r²SCAN+SOC run on ZrIr₂Si (001) surface (Cmcm, orthorhombic), film 13.8 angstroms in thickness finished: electronic density of states near the Fermi level (within about 0.2 eV) = 0.660 states/eV per atom
EAM (force field) run on MgAu₄CuAl₂ (R-3m, rhombohedral) (remark: without LO-TO splitting) finished: ω_max(Γ) = 280 cm^-1
hybrid DFT (HSE06) run on MgCd₄S₅ (I-4m2, tetragonal), neutral vacancy on the sulfur sublattice (V_S) (site 2 of 3), relative to the pure elements, supercell of 30 atoms (remark: doubtful: it includes the strain energy of another functional's geometry) finished: defect formation energy = 2.69 eV
DFT-PBEsol run on CrIn₂S₄ (Imma, orthorhombic) finished: D_calc = 4.612 g/cm³, mean nearest-neighbour distance = 2.453 Å, length of lattice vector a = 7.326 Å, unit-cell edge length b = 7.713 Å, lattice parameter c = 10.45 Å, mean separation ⟨d⟩ between sulfur and its 4 closest neighbors = 2.522 Å; vs experiment: CrIn2S4 (spinel, Fd-3m): density = 4.58 g/cm³ (X-ray density)
optB88-vdW run on Ge₄N₄SO (Cm, monoclinic) finished: hole effective mass (harmonic mean over directions) = 2.078 m_e
MACE-MPA-0 (machine-learned potential) run on AuAg (10-10) surface (P-3m1, trigonal), film 9.9 angstroms in thickness (remark: doubtful: the cells may differ in a second way, such as a distortion that only some of them made, so their differences needn't come from the stated change) finished: surface energy per unit area = 0.67 J/m^2
PET-OMat-S (machine-learned potential) run on Sr₂ZnGeN (P2₁/m, monoclinic) finished: lowest zone-center optical phonon frequency (negative if imaginary) = 54.05 cm^-1
MACE-MPA-0 (machine-learned potential) run on V₅Al (Cmmm, orthorhombic) (remark: without LO-TO splitting) finished: ω_max(Γ) = 349 cm^-1